Calculated properties

formula & case & method & remark & O 1s binding energy shift in the initial-state approximation, relative to the O mean in the pristine film [eV] & O 1s binding energy shift in the initial-state approximation, relative to the same atom without the defect [eV] \\
\hline
In-Ga-Zn oxide (amorphous, 1:3:6 metal atomic ratio) & O atom (bonded to 2 Ga and 1 Zn; 3.93 Å from the defect) at an O vacancy holding one H (charge +1; as H on metal; the missing O was bonded to 1 In, 1 Ga and 2 Zn; nearest metals Zn at 1.9 Å, Zn at 2.0 Å, Ga at 2.4 Å, In at 2.4 Å and Zn at 2.9 Å) & DFT (r2SCAN) & not checked against measurements; a learned potential made the glass; without the cell's charged background, about 0.2 eV higher per unit of positive charge; with the core hole its sign may differ & 0.40 & 0.39 \\
In-Ga-Zn oxide (amorphous, 1:4:1 metal atomic ratio) & O atom (bonded to 1 In, 1 Ga and 1 Zn; 3.09 Å from the defect) at interstitial H (charge -1; as a hydroxyl; nearest metals Ga at 2.3 Å, Zn at 2.6 Å, Ga at 2.6 Å, In at 2.8 Å and Zn at 2.9 Å) & DFT (r2SCAN) & not checked against measurements; a learned potential made the glass; metals trap two of the electrons, and in HSE06 such forms are almost never as stable as charge +1; includes a lasting rearrangement of the glass; without the cell's charged background, about 0.2 eV higher per unit of positive charge; with the core hole its sign may differ & -0.53 & 0.01 \\
In-Ga-Zn oxide (amorphous, 10:1:1 metal atomic ratio) & O atom (bonded to 3 In and 1 Zn; 2.85 Å from the defect) at an O vacancy (charge +2; the missing O was bonded to 3 In and 1 Zn; nearest metals In at 2.0 Å, Zn at 2.2 Å, In at 2.2 Å, In at 2.9 Å and Zn at 3.1 Å) & DFT (r2SCAN) & not checked against measurements; a learned potential made the glass; includes a lasting rearrangement of the glass; without the cell's charged background, about 0.2 eV higher per unit of positive charge; with the core hole its sign may differ & 0.48 & 0.20 \\
In-Ga-Zn oxide (amorphous, 2:3:1 metal atomic ratio) & O atom (bonded to 1 In and 2 Ga; 2.95 Å from the defect) at interstitial H (charge -1; as a hydroxyl; nearest metals Ga at 2.3 Å, In at 2.8 Å, In at 2.8 Å, In at 2.9 Å and Ga at 2.9 Å) & DFT (r2SCAN) & not checked against measurements; a learned potential made the glass; metals trap two of the electrons, and in HSE06 such forms are almost never as stable as charge +1; includes a lasting rearrangement of the glass; without the cell's charged background, about 0.2 eV higher per unit of positive charge; with the core hole its sign may differ & 0.39 & 0.12 \\
amorphous In-Ga-Zn oxide (In:Ga:Zn = 5:1:6) & O atom (bonded to 4 In; 2.80 Å from the defect) at interstitial H (charge -1; as H on metal; nearest metals In at 1.8 Å, In at 1.9 Å, In at 2.8 Å, Ga at 3.1 Å and In at 3.5 Å) & DFT (r2SCAN) & not checked against measurements; a learned potential made the glass; usually not the lowest form at this charge; includes a lasting rearrangement of the glass; without the cell's charged background, about 0.2 eV higher per unit of positive charge; with the core hole its sign may differ & -0.15 & -0.21 \\
In-Ga-Zn oxide (amorphous, 1:2:1 metal atomic ratio) & O atom (bonded to 1 In and 2 Ga; 3.00 Å from the defect) at an O vacancy (charge 0; the missing O was bonded to 1 In and 2 Ga; nearest metals Ga at 1.5 Å, Ga at 1.6 Å, In at 2.3 Å, Zn at 2.9 Å and Zn at 2.9 Å) & DFT (r2SCAN) & not checked against measurements; a learned potential made the glass; with the core hole its sign may differ & -0.55 & -0.07 \\
a-InGaZnO$_4$ (low density, 5.53 g/cc) & O atom (bonded to 1 In, 1 Ga and 1 Zn; to 2 In, 1 Ga and 1 Zn without the defect; 3.47 Å from the defect) at an O vacancy holding two H (charge 0; as two H on metals; the missing O was bonded to 3 In and 1 Ga; nearest metals Ga at 1.9 Å, In at 2.3 Å, In at 2.4 Å, In at 2.8 Å and Zn at 3.3 Å) & DFT (r2SCAN) & not checked against measurements; a learned potential made the glass; includes a lasting rearrangement of the glass; with the core hole its sign may differ & -0.07 & -0.40 \\
non-crystalline In-Zn oxide of metal composition In:Zn = 2:1 & O atom (bonded to 3 In and 1 Zn; 1.74 Å from the defect) at two interstitial H from a split H2 (charge 0; as one H on metal and a hydroxyl; the metals nearest to either H are Zn at 1.6 Å, Zn at 1.7 Å, In at 2.6 Å, Zn at 2.6 Å and In at 2.6 Å) & DFT (r2SCAN) & not checked against measurements; a learned potential made the glass; with the core hole its sign may differ & -0.30 & 0.00 \\
non-crystalline In-Ga oxide of metal composition In:Ga = 1:1 & O atom (bonded to 2 In and 1 Ga; 3.82 Å from the defect) at interstitial H (charge -1; as a hydroxyl; nearest metals Ga at 2.4 Å, Ga at 2.6 Å, Ga at 2.6 Å, In at 2.7 Å and In at 3.4 Å) & DFT (r2SCAN) & not checked against measurements; a learned potential made the glass; metals trap two of the electrons, and in HSE06 such forms are almost never as stable as charge +1; without the cell's charged background, about 0.2 eV higher per unit of positive charge; with the core hole its sign may differ & 0.01 & 0.12 \\
non-crystalline Ga-Zn oxide of metal composition Ga:Zn = 1:2 & O atom (bonded to 1 Ga and 2 Zn; 2.93 Å from the defect) at an O vacancy holding one H (charge +1; as H on metal; the missing O was bonded to 1 Ga and 2 Zn; nearest metals Ga at 1.8 Å, Zn at 1.9 Å, Zn at 2.4 Å, Zn at 3.3 Å and Zn at 3.4 Å) & DFT (r2SCAN) & not checked against measurements; a learned potential made the glass; without the cell's charged background, about 0.2 eV higher per unit of positive charge; with the core hole its sign may differ & -0.43 & 0.18 \\
amorphous Ga2O3 & O atom (bonded to 3 Ga; 2.93 Å from the defect) at an O vacancy holding two H (charge +2; as one H on metal and a hydroxyl; the missing O was bonded to 3 Ga; nearest metals Ga at 1.8 Å, Ga at 1.8 Å, Ga at 2.3 Å, Ga at 2.9 Å and Ga at 3.3 Å) & DFT (r2SCAN) & not checked against measurements; a learned potential made the glass; without the cell's charged background, about 0.2 eV higher per unit of positive charge; with the core hole its sign may differ & -0.04 & 0.19 \\
In-Ga-Zn oxide (amorphous, 3:1:2 metal atomic ratio) & O atom (bonded to 4 In; 2.75 Å from the defect) at an O vacancy (charge +2; the missing O was bonded to 4 In; nearest metals In at 2.3 Å, In at 2.4 Å, In at 2.5 Å, In at 2.6 Å and Ga at 3.5 Å) & DFT (r2SCAN) & not checked against measurements; a learned potential made the glass; without the cell's charged background, about 0.2 eV higher per unit of positive charge; with the core hole its sign may differ & 0.22 & 0.39 \\
amorphous In-Zn oxide (In:Zn = 1:2) & O atom (bonded to 1 In and 3 Zn; 3.31 Å from the defect) at interstitial H (charge -1; as a hydroxyl; nearest metals Zn at 2.3 Å, Zn at 2.5 Å, In at 2.6 Å, In at 2.6 Å and In at 2.8 Å) & DFT (r2SCAN) & not checked against measurements; a learned potential made the glass; it may ionize in a larger cell; metals trap two of the electrons, and in HSE06 such forms are almost never as stable as charge +1; includes a lasting rearrangement of the glass; without the cell's charged background, about 0.2 eV higher per unit of positive charge; with the core hole its sign may differ & 0.02 & 0.29 \\
non-crystalline In-Ga oxide of metal composition In:Ga = 3:1 & O atom (bonded to 3 In and 1 Ga; 2.91 Å from the defect) at an O vacancy holding two H (charge +2; as one H on metal and a hydroxyl; the missing O was bonded to 4 In; nearest metals In at 2.2 Å, In at 2.2 Å, In at 2.2 Å, In at 2.7 Å and In at 3.8 Å) & DFT (r2SCAN) & not checked against measurements; a learned potential made the glass; without the cell's charged background, about 0.2 eV higher per unit of positive charge; with the core hole its sign may differ & 0.58 & 0.14 \\
non-crystalline Ga-Zn oxide of metal composition Ga:Zn = 1:1 & O atom (bonded to 2 Ga and 1 Zn; 3.41 Å from the defect) at an O vacancy holding two H (charge 0; as two H on metals; the missing O was bonded to 2 Ga and 1 Zn; nearest metals Ga at 1.8 Å, Zn at 2.0 Å, Zn at 3.0 Å, Zn at 3.1 Å and Ga at 3.2 Å) & DFT (r2SCAN) & not checked against measurements; a learned potential made the glass; includes a lasting rearrangement of the glass; with the core hole its sign may differ & -0.45 & 0.07 \\
non-crystalline Ga-Zn oxide of metal composition Ga:Zn = 5:1 & O atom (bonded to 2 Ga and 1 Zn; 1.60 Å from the defect) at interstitial H (charge +1; as a hydroxyl; nearest metals Ga at 2.4 Å, Ga at 2.5 Å, Ga at 2.5 Å, Zn at 3.0 Å and Ga at 3.1 Å) & DFT (r2SCAN) & not checked against measurements; a learned potential made the glass; without the cell's charged background, about 0.2 eV higher per unit of positive charge; with the core hole its sign may differ & 0.58 & 0.58 \\
In-Ga-Zn oxide (amorphous, 3:2:1 metal atomic ratio) & O atom (bonded to 2 In and 1 Ga; 1.83 Å from the defect) at interstitial H (charge -1; as a hydroxyl; nearest metals In at 2.4 Å, Zn at 2.4 Å, In at 2.5 Å, Ga at 2.6 Å and In at 3.1 Å) & DFT (r2SCAN) & not checked against measurements; a learned potential made the glass; metals trap two of the electrons, and in HSE06 such forms are almost never as stable as charge +1; without the cell's charged background, about 0.2 eV higher per unit of positive charge; with the core hole its sign may differ & 0.16 & 0.33 \\
amorphous In-Ga-Zn oxide (In:Ga:Zn = 4:1:1) & O atom (bonded to 3 In and 1 Zn; 3.65 Å from the defect) at an O vacancy with one H 4.1 Å away (charge -1; as H on metal; the missing O was bonded to 3 In and 1 Ga; the metals nearest to the vacant site are In at 1.6 Å, In at 1.7 Å, In at 2.5 Å, In at 3.3 Å and In at 3.4 Å) & DFT (r2SCAN) & not checked against measurements; a learned potential made the glass; it may ionize in a larger cell; metals trap two of the electrons, and in HSE06 such forms are almost never as stable as charge +1; without the cell's charged background, about 0.2 eV higher per unit of positive charge; with the core hole its sign may differ & -0.03 & -0.07 \\
amorphous In-Ga-Zn oxide (In:Ga:Zn = 1:3:2) & O atom (bonded to 1 In and 2 Ga; to 1 In, 2 Ga and 1 Zn without the defect; 2.08 Å from the defect) at an O vacancy (charge +2; the missing O was bonded to 3 Ga and 1 Zn; nearest metals Ga at 2.1 Å, Ga at 2.3 Å, Ga at 2.3 Å, Zn at 2.4 Å and Ga at 3.0 Å) & DFT (r2SCAN) & not checked against measurements; a learned potential made the glass; without the cell's charged background, about 0.2 eV higher per unit of positive charge; with the core hole its sign may differ & 1.23 & 0.60 \\
non-crystalline In-Zn oxide of metal composition In:Zn = 1:5 & O atom (bonded to 3 Zn; to 1 In and 3 Zn without the defect; 1.64 Å from the defect) at interstitial H (charge -1; as a hydroxyl; nearest metals Zn at 2.3 Å, Zn at 2.3 Å, Zn at 2.5 Å, Zn at 2.5 Å and In at 2.6 Å) & DFT (r2SCAN) & not checked against measurements; a learned potential made the glass; it may ionize in a larger cell; metals trap two of the electrons, and in HSE06 such forms are almost never as stable as charge +1; without the cell's charged background, about 0.2 eV higher per unit of positive charge; with the core hole its sign may differ & -0.23 & -0.03 \\
non-crystalline Ga-Zn oxide of metal composition Ga:Zn = 1:5 & O atom (bonded to 4 Zn; 2.94 Å from the defect) at an O vacancy holding one H (charge +1; as H on metal; the missing O was bonded to 1 Ga and 3 Zn; nearest metals Zn at 1.7 Å, Zn at 2.1 Å, Zn at 2.2 Å, Ga at 3.0 Å and Zn at 3.4 Å) & DFT (r2SCAN) & not checked against measurements; a learned potential made the glass; without the cell's charged background, about 0.2 eV higher per unit of positive charge; with the core hole its sign may differ & -0.33 & 0.11 \\
non-crystalline In-Ga oxide of metal composition In:Ga = 1:5 & O atom (bonded to 1 In and 2 Ga; 3.50 Å from the defect) at an O vacancy (charge +2; the missing O was bonded to 1 In and 2 Ga; nearest metals Ga at 2.4 Å, Ga at 2.6 Å, In at 2.6 Å, In at 3.0 Å and Ga at 3.1 Å) & DFT (r2SCAN) & not checked against measurements; a learned potential made the glass; includes a lasting rearrangement of the glass; without the cell's charged background, about 0.2 eV higher per unit of positive charge; with the core hole its sign may differ & -0.02 & -0.46 \\
In-Ga-Zn oxide (amorphous, 1:1:2 metal atomic ratio) & O atom (bonded to 1 Ga and 3 Zn; 3.33 Å from the defect) at an O vacancy (charge 0; the missing O was bonded to 2 Ga and 1 Zn; nearest metals Ga at 1.5 Å, Ga at 1.7 Å, Zn at 2.0 Å, Zn at 3.5 Å and Ga at 3.6 Å) & DFT (r2SCAN) & not checked against measurements; a learned potential made the glass; with the core hole its sign may differ & 0.19 & -0.10 \\
amorphous In-Ga-Zn oxide (In:Ga:Zn = 2:1:3) & O atom (bonded to 1 In and 3 Zn; 3.61 Å from the defect) at an O vacancy holding one H (charge -1; as H on metal; the missing O was bonded to 1 In and 3 Zn; nearest metals Zn at 2.0 Å, Zn at 2.2 Å, In at 2.2 Å, Zn at 2.4 Å and Zn at 3.2 Å) & DFT (r2SCAN) & not checked against measurements; a learned potential made the glass; it may ionize in a larger cell; metals trap two of the electrons, and in HSE06 such forms are almost never as stable as charge +1; without the cell's charged background, about 0.2 eV higher per unit of positive charge; with the core hole its sign may differ & -0.45 & 0.15 \\
amorphous In-Ga oxide (In:Ga = 2:1) & O atom (bonded to 2 In and 1 Ga; 2.69 Å from the defect) at an O vacancy holding two H (charge +2; as one H on metal and a hydroxyl; the missing O was bonded to 4 In; nearest metals In at 2.1 Å, In at 2.2 Å, In at 2.5 Å, In at 2.6 Å and Ga at 3.6 Å) & DFT (r2SCAN) & not checked against measurements; a learned potential made the glass; without the cell's charged background, about 0.2 eV higher per unit of positive charge; with the core hole its sign may differ & 0.19 & 0.50 \\
non-crystalline In-Zn oxide of metal composition In:Zn = 5:1 & O atom (neighbours Zn at 2.00 Å (which has 4 O), In at 2.10 Å (6 O), In at 2.12 Å (5 O); 3.22 Å from the defect) at an O vacancy holding one H (charge +1; as H on metal; the missing O was bonded to 3 In and 1 Zn; nearest metals In at 2.1 Å, In at 2.2 Å, In at 2.6 Å, Zn at 3.3 Å and In at 3.4 Å) & DFT (r2SCAN) & not checked against measurements; a learned potential made the glass; without the cell's charged background, about 0.2 eV higher per unit of positive charge; with the core hole its sign may differ & 0.08 & -0.36 \\
In-Ga-Zn oxide (amorphous, 5:1:3 metal atomic ratio) & O atom (bonded to 2 In and 2 Zn; 3.03 Å from the defect) at an O vacancy holding one H (charge +1; as H on metal; the missing O was bonded to 2 In and 2 Zn; nearest metals Zn at 1.9 Å, Zn at 2.0 Å, In at 2.2 Å, In at 2.4 Å and Ga at 3.3 Å) & DFT (r2SCAN) & not checked against measurements; a learned potential made the glass; without the cell's charged background, about 0.2 eV higher per unit of positive charge; with the core hole its sign may differ & -0.09 & 0.00 \\
amorphous Ga-Zn oxide (Ga:Zn = 2:1) & O atom (bonded to 2 Ga and 1 Zn; 3.66 Å from the defect) at interstitial H (charge -1; as a hydroxyl; nearest metals Ga at 2.4 Å, Zn at 2.5 Å, Zn at 2.6 Å, Zn at 2.6 Å and Ga at 2.7 Å) & DFT (r2SCAN) & not checked against measurements; a learned potential made the glass; metals trap two of the electrons; includes a lasting rearrangement of the glass; without the cell's charged background, about 0.2 eV higher per unit of positive charge; with the core hole its sign may differ & 0.20 & 0.14 \\
amorphous In-Ga-Zn oxide (In:Ga:Zn = 3:1:1) & O atom (bonded to 2 In, 1 Ga and 1 Zn; 2.35 Å from the defect) at an O vacancy holding one H (charge -1; as H on metal; the missing O was bonded to 3 In and 1 Ga; nearest metals Ga at 1.6 Å, In at 1.8 Å, In at 2.3 Å, In at 2.7 Å and In at 3.4 Å) & DFT (r2SCAN) & not checked against measurements; a learned potential made the glass; metals trap two of the electrons, and in HSE06 such forms are almost never as stable as charge +1; without the cell's charged background, about 0.2 eV higher per unit of positive charge; with the core hole its sign may differ & 0.57 & 0.40 \\
amorphous In-Ga-Zn oxide (In:Ga:Zn = 2:1:2) & O atom (bonded to 2 Ga and 1 Zn; 3.82 Å from the defect) at interstitial H (charge +1; as a hydroxyl; nearest metals Zn at 2.5 Å, In at 2.7 Å, Zn at 2.7 Å, In at 2.8 Å and In at 3.5 Å) & DFT (r2SCAN) & not checked against measurements; a learned potential made the glass; includes a lasting rearrangement of the glass; without the cell's charged background, about 0.2 eV higher per unit of positive charge; with the core hole its sign may differ & 0.10 & 0.24 \\
a-In$_2$O$_3$ & O atom (bonded to 4 In; 3.73 Å from the defect) at an O vacancy (charge +2; the missing O was bonded to 3 In; nearest metals In at 2.3 Å, In at 2.3 Å, In at 2.6 Å, In at 3.0 Å and In at 3.5 Å) & DFT (r2SCAN) & not checked against measurements; a learned potential made the glass; includes a lasting rearrangement of the glass; without the cell's charged background, about 0.2 eV higher per unit of positive charge; with the core hole its sign may differ & 0.34 & -0.20 \\
amorphous In-Ga oxide (In:Ga = 1:2) & O atom (bonded to 1 In and 2 Ga; 3.32 Å from the defect) at interstitial H (charge +1; as a hydroxyl; nearest metals Ga at 2.3 Å, Ga at 2.5 Å, Ga at 2.6 Å, In at 2.8 Å and In at 2.9 Å) & DFT (r2SCAN) & not checked against measurements; a learned potential made the glass; without the cell's charged background, about 0.2 eV higher per unit of positive charge; with the core hole its sign may differ & 0.12 & 0.01 \\